HfTa3C4 (C2/m)
functional: MS2
remark: doubtful: it includes the strain energy of another functional's geometry
E_f: -0.71 eV per atom

SnTiPbSrO₆ (P4/nmm)
functional: DFT-PBE
E_f: -2.24 eV per atom